DFT results

cubic diamond (C), (311)-oriented surface
functional: r2SCAN
specific surface energy: 4.7 J m⁻²
experiment: C (diamond, Fd-3m): surface energy 5 J/m² (freshly cleaved, rounded value)

orthorhombic ordered Sc0.5Al0.5N in Pmc2_1, (110)-oriented surface
functional: r2SCAN
specific surface energy: 1.7 J m⁻²

triclinic V5C2 in P-1, (1-22)-oriented surface
functional: r2SCAN
specific surface energy: 3.2 J m⁻²

hexagonal Ba3Fe2WO9 in P6_3mc, (20-21)-oriented surface
functional: r2SCAN+U
remark: may be polar
specific surface energy: 1.1 J m⁻²

hexagonal La2In in P6_3/mmc, (10-10)-oriented surface
functional: PBEsol
specific surface energy: 0.9 J m⁻²

B2 CoAl in Pm-3m, (210) surface
functional: r2SCAN+rVV10
specific surface energy: 2.9 J m⁻²

tetragonal Ca2LaCuF8 in I4/mmm, (111)-oriented surface
functional: r2SCAN
specific surface energy: 0.5 J m⁻²

chalcopyrite CuGaS2, (111)-oriented surface
functional: r2SCAN+rVV10
remark: may be polar
specific surface energy: 0.9 J m⁻²